Calculated properties

SrCa2GeI2 (No. 22) by r2SCAN+rVV10 → magnetization M 0.0 μB per atom
Ta3AsS3 (No. 176) by DFT-r2SCAN → magnetization M 0.0 μB per atom